Computed values

We ran GGA-PBEsol on Sr3As2O8 (R-3m) (on the lattice of Sr3Nb2O8) and found that its average electron effective mass is 0.39 m₀.
When C4H8N12Se6 (P21/c) is calculated with HSEsol+SOC (remark: doubtful: the gap is so narrow that the bands may be inverted), the average electron effective mass is 0.91 m₀.
When Al2 B3 Ga2 N7 (Imm2) is calculated with vdW-DF-C09, the average electron effective mass is 0.60 m₀.
When Ge1 P4 Sn1 Sr2 (I-4) is calculated with r2SCAN meta-GGA, the average electron effective mass is 0.52 m₀.